DFT results

[RPBE//r2SCAN+rVV10] bare W(110), reaction C6H9* + H2 → BuCCH + H* at a full inhibitor layer of 1-hexyne (bound by BuCCH → C6H9* + ½ H2; 5.4 per nm²), 1.48 nm² cell (remark: r2SCAN+rVV10 missed its lab check on layers' densities and losses): reaction energy with the products still adsorbed, referenced to the separated reactants = -0.82 eV, E(separated products) − E(separated reactants) = 0.77 eV, reaction energy between isolated reactants and isolated products, surface annealed = 0.55 eV, product desorption energy = 1.60 eV